Simulation summary

gas-phase reaction between WO2Cl2 and CH3OH yielding the addition product WO(CH3O)(OH)Cl2 by ωB97M-V//ωB97X-D3(BJ) -> Eckart tunneling factor at the highest transition state (100 °C) 5.3, Eckart tunneling factor at the highest transition state (200 °C) 2.7, Eckart tunneling factor at the highest transition state (300 °C) 1.9, Eckart tunneling factor at the highest transition state (400 °C) 1.6
amorphous InGaZnO4 of low density (5.53 g/cm³), O atom (bonded to 2 In, 1 Ga and 1 Zn at 1.83 to 2.59 Å), defect-free, quenched sample 7 by HSE06 on r²SCAN geometries (remark: such values missed their lab check; a learned potential made the glass; the sign means little, as η is near 1) -> quadrupole coupling C_Q of ¹⁷O -4.22 MHz